Computed values

r²SCAN+rVV10 run on Pb(IO3)2 [Pbcn] finished: single-axis rms displacement u_rms (Pb, 0 K) = 0.038 Å, single-axis rms displacement u_rms (I, 0 K) = 0.035 Å, single-axis rms displacement u_rms (O, 0 K) = 0.065 Å
r²SCAN+rVV10 run on BaLaAgSe2S [Cmcm] finished: single-axis rms displacement u_rms (Ag, 0 K) = 0.046 Å, single-axis rms displacement u_rms (Ba, 0 K) = 0.042 Å, single-axis rms displacement u_rms (La, 0 K) = 0.036 Å, single-axis rms displacement u_rms (Se, 0 K) = 0.044 Å, single-axis rms displacement u_rms (S, 0 K) = 0.052 Å
r²SCAN run on SnRuSbO6 [P42nm] finished: single-axis rms displacement u_rms (Sn, 0 K) = 0.029 Å, single-axis rms displacement u_rms (Ru, 0 K) = 0.028 Å, single-axis rms displacement u_rms (Sb, 0 K) = 0.028 Å, single-axis rms displacement u_rms (O, 0 K) = 0.053 Å
r²SCAN run on MoRu3 [P-6m2] finished: single-axis rms displacement u_rms (Mo, 0 K) = 0.035 Å, single-axis rms displacement u_rms (Ru, 0 K) = 0.032 Å
r²SCAN run on AgMn2InS4 [#121] finished: single-axis rms displacement u_rms (Ag, 0 K) = 0.055 Å, single-axis rms displacement u_rms (Mn, 0 K) = 0.052 Å, single-axis rms displacement u_rms (In, 0 K) = 0.043 Å, single-axis rms displacement u_rms (S, 0 K) = 0.054 Å
r²SCAN run on silver selenide [#62] finished: single-axis rms displacement u_rms (Ag, 0 K) = 0.051 Å, single-axis rms displacement u_rms (Se, 0 K) = 0.048 Å
r²SCAN run on τ-manganese aluminum [#123] finished: single-axis rms displacement u_rms (Mn, 0 K) = 0.041 Å, single-axis rms displacement u_rms (Al, 0 K) = 0.049 Å
r²SCAN run on L12-ordered CoPt3 finished: single-axis rms displacement u_rms (Co, 0 K) = 0.042 Å, single-axis rms displacement u_rms (Pt, 0 K) = 0.028 Å
r²SCAN run on Ta3S2 [#39] finished: single-axis rms displacement u_rms (Ta, 0 K) = 0.027 Å, single-axis rms displacement u_rms (S, 0 K) = 0.044 Å
r²SCAN run on zinc monoarsenide [#61] finished: single-axis rms displacement u_rms (Zn, 0 K) = 0.049 Å, single-axis rms displacement u_rms (As, 0 K) = 0.041 Å
r²SCAN+rVV10 run on Cs2PbO2 [P-1] finished: single-axis rms displacement u_rms (Cs, 0 K) = 0.047 Å, single-axis rms displacement u_rms (Pb, 0 K) = 0.040 Å, single-axis rms displacement u_rms (O, 0 K) = 0.070 Å
r²SCAN run on HfZrO4 [P-1] finished: single-axis rms displacement u_rms (Hf, 0 K) = 0.026 Å, single-axis rms displacement u_rms (Zr, 0 K) = 0.031 Å, single-axis rms displacement u_rms (O, 0 K) = 0.053 Å
r²SCAN run on NaBaBO3 [C2/m] finished: single-axis rms displacement u_rms (Na, 0 K) = 0.064 Å, single-axis rms displacement u_rms (Ba, 0 K) = 0.037 Å, single-axis rms displacement u_rms (B, 0 K) = 0.054 Å, single-axis rms displacement u_rms (O, 0 K) = 0.065 Å
r²SCAN+U run on CaLaNiFeO6 [#7] finished: single-axis rms displacement u_rms (Ca, 0 K) = 0.049 Å, single-axis rms displacement u_rms (La, 0 K) = 0.033 Å, single-axis rms displacement u_rms (Ni, 0 K) = 0.036 Å, single-axis rms displacement u_rms (Fe, 0 K) = 0.034 Å, single-axis rms displacement u_rms (O, 0 K) = 0.058 Å
r²SCAN run on Ca2ZnPN [#11] finished: single-axis rms displacement u_rms (Ca, 0 K) = 0.049 Å, single-axis rms displacement u_rms (Zn, 0 K) = 0.044 Å, single-axis rms displacement u_rms (P, 0 K) = 0.053 Å, single-axis rms displacement u_rms (N, 0 K) = 0.059 Å
r²SCAN run on MgPtTeO6 [P-31c] finished: single-axis rms displacement u_rms (Mg, 0 K) = 0.053 Å, single-axis rms displacement u_rms (Pt, 0 K) = 0.025 Å, single-axis rms displacement u_rms (Te, 0 K) = 0.028 Å, single-axis rms displacement u_rms (O, 0 K) = 0.051 Å
r²SCAN run on Na3CaMg3AlF14 [#166] finished: single-axis rms displacement u_rms (Na, 0 K) = 0.075 Å, single-axis rms displacement u_rms (Ca, 0 K) = 0.050 Å, single-axis rms displacement u_rms (Mg, 0 K) = 0.049 Å, single-axis rms displacement u_rms (Al, 0 K) = 0.044 Å, single-axis rms displacement u_rms (F, 0 K) = 0.062 Å
r²SCAN+U run on FeTiO3 [Cc] finished: single-axis rms displacement u_rms (Fe, 0 K) = 0.042 Å, single-axis rms displacement u_rms (Ti, 0 K) = 0.038 Å, single-axis rms displacement u_rms (O, 0 K) = 0.054 Å
r²SCAN+rVV10 run on cadmium diarsenide [#98] finished: single-axis rms displacement u_rms (Cd, 0 K) = 0.047 Å, single-axis rms displacement u_rms (As, 0 K) = 0.043 Å
r²SCAN run on Ca3BCNCl2 [#62] finished: single-axis rms displacement u_rms (Ca, 0 K) = 0.051 Å, single-axis rms displacement u_rms (B, 0 K) = 0.059 Å, single-axis rms displacement u_rms (C, 0 K) = 0.062 Å, single-axis rms displacement u_rms (N, 0 K) = 0.063 Å, single-axis rms displacement u_rms (Cl, 0 K) = 0.057 Å
r²SCAN run on HfTi2Ni3PdAs4 [Pm] finished: single-axis rms displacement u_rms (Hf, 0 K) = 0.030 Å, single-axis rms displacement u_rms (Ti, 0 K) = 0.042 Å, single-axis rms displacement u_rms (Ni, 0 K) = 0.042 Å, single-axis rms displacement u_rms (Pd, 0 K) = 0.037 Å, single-axis rms displacement u_rms (As, 0 K) = 0.037 Å
r²SCAN run on strontium hexahydroxozincate [#14] finished: single-axis rms displacement u_rms (Sr, 0 K) = 0.043 Å, single-axis rms displacement u_rms (Zn, 0 K) = 0.050 Å, single-axis rms displacement u_rms (O, 0 K) = 0.067 Å, single-axis rms displacement u_rms (H, 0 K) = 0.136 Å
r²SCAN run on CaPdTeO6 [#163] finished: single-axis rms displacement u_rms (Ca, 0 K) = 0.048 Å, single-axis rms displacement u_rms (Pd, 0 K) = 0.030 Å, single-axis rms displacement u_rms (Te, 0 K) = 0.029 Å, single-axis rms displacement u_rms (O, 0 K) = 0.054 Å
r²SCAN+U run on CuCr(PO4)2 [#11] finished: single-axis rms displacement u_rms (Cu, 0 K) = 0.039 Å, single-axis rms displacement u_rms (Cr, 0 K) = 0.037 Å, single-axis rms displacement u_rms (P, 0 K) = 0.039 Å, single-axis rms displacement u_rms (O, 0 K) = 0.055 Å